{"compound": "Ag1 K1 Na2 O2", "space_group": "I4/mmm", "method": "RPA@r2SCAN", "remark": "doubtful: it includes the strain energy of another functional's geometry", "formation energy [eV/atom]": -1.12}
{"compound": "Al5 As1 P4", "space_group": "R-3m", "method": "HSE12s", "mean atomic volume [Å3/atom]": 16.3}